DFT (r2SCAN) predicts that K3TlF4 [I4/mmm] has a calculated smallest same-k valence-to-conduction gap with SOC of 3.91 eV.
DFT (r2SCAN) predicts that K3Al2(PO4)3 [Pna2_1] has an O 2p electron count per atom (filled states) of 5.1 and a VBM-referenced center of mass of the occupied O 2p partial DOS of -3.01 eV.